Calculated properties

* MnSiO3 clinopyroxene: r2SCAN+U maximum on-site magnetic moment 4.23 Bohr magnetons, saturation magnetization 0.00 T, E(lowest non-FM order) − E(FM) -14.7 meV per magnetic atom